Calculated properties

At the MACE-MPA-0 (machine-learned potential) level, CoNiTe4 in P-3m1 shows a bulk modulus B of 48 GPa.
At the rigid-ion Morse (force field) level, Mg4O5Zn in I4/mmm shows a bulk modulus B of 172 GPa.
At the PBEsol level, AlBInP4Sc in Cm shows a bulk modulus B of 78 GPa.
According to SevenNet-0 (machine-learned potential), CrO8TiV2 in C2/m has a bulk modulus B of 81 GPa.
According to PET-OMat-S (machine-learned potential), AsB4In4N4P3 in P3m1 has a bulk modulus B of 118 GPa.
According to MACE-MPA-0 (machine-learned potential), AlLa2PtSi2 in Imm2 has a bulk modulus B of 81 GPa.
At the SevenNet-0 (machine-learned potential) level, Pd3Si3TaTi2 in Amm2 shows a bulk modulus B of 162 GPa.
According to PET-MAD-S 1.6 (machine-learned potential), AlAs5Ga7P2Sb in Pm has a bulk modulus B of 65 GPa.